r2SCAN predicts that an interstitial O2 molecule in amorphous In-Ga-Zn oxide (In:Ga:Zn = 1:1:4) (at a site beside a void where it rests at charge 0 as a triplet O2 molecule, with O bonded to Zn at 2.48 Å, and O bonded to no metal, Fermi level at the conduction band minimum, against O2 gas) (remark: a learned potential made the glass; not checked against measurements, and a related check on crystals missed; without dispersion; one site in one model) has a formation energy (charge 0) of 0.53 eV, a formation energy (charge -1) of 0.19 eV and a formation energy (charge -2) of 0.02 eV.
HISS predicts that interstitial chlorine in amorphous indium zinc oxide (In:Zn = 5:1) (at a site where it rests at charge -1 as a chloride ion, with Cl bonded to In at 2.48 Å, Zn at 2.78 Å, In at 2.83 Å, Fermi level at the conduction band minimum, against ½Cl2) (remark: a learned potential made the glass; not checked against measurements; one site in one model) has a formation energy (charge -1) of -1.98 eV.
r2SCAN+rVV10//rev-vdW-DF2 gives CH3C(C)CH adsorbed on Ru(0001) already carrying 2.0 CN adsorbates per square nanometre (A = 1.02 nm²) (remark: the same calculation in rev-vdW-DF2 missed its lab check on clean surfaces) a formation energy (against CH4(g) and H2(g)) of 3.25 eV and a change in adsorption energy from the clean surface (positive if weaker) of 0.04 eV.
optB88-vdW//rev-vdW-DF2 gives Ir(cyclo[CCH2CH2CHCHCH2CH2CH])(EtCp) adsorbed on Ir(111) (remark: the same calculation in rev-vdW-DF2 missed its lab check) a formation energy (against Ir(s), CH4(g) and H2(g)) of 11.99 eV.
rev-vdW-DF2 gives tmm adsorbed on Si-terminated tetragonal WSi2(112) (tmm: trimethylenemethane) (remark: this method missed its lab check) a formation energy (against CH4(g) and H2(g)) of 2.61 eV.
HISS predicts that an N vacancy near the interface of Si3N4 on the polar faces of GaN (1.5 Å into the amorphous Si3N4 from interface 1, the Ga face, (0001), of GaN against Si3N4, at a site bonded to 1 Ga + 2 Si, Fermi level at the VBM of GaN, against N2 molecules) (remark: one site in one model; the defect moves or rebonds away from this site; not checked against measurements) has a formation energy (charge +1) of -0.03 eV, a formation energy (charge 0) of 3.05 eV and a formation energy (charge -1) of 5.42 eV.
HSE06 predicts that H_i near the a-ZrO2/a-Al2O3 interface (5.8 Å from interface 2 in a-ZrO2, bonded to 1 O for q = +1 and to 2 Zr for q = -1, EF at the VBM of a-ZrO2, relative to H2 molecules) (remark: one site in one model; the H stays a proton, with its electrons on the stack's own atoms; not checked against measurements) has a formation energy (charge 0) of 0.96 eV.
HISS gives interstitial oxygen in amorphous indium gallium oxide (In:Ga = 1:1) (at a site where it rests at charge 0 as a peroxide ion, with O bonded to Ga at 1.93 Å, Ga at 1.94 Å, and O bonded to Ga at 1.98 Å, In at 2.15 Å, Fermi level at the conduction band minimum, against ½O2) (remark: a learned potential made the glass; not checked against measurements, and a related check on crystals missed; one site in one model) a formation energy (charge 0) of 1.21 eV.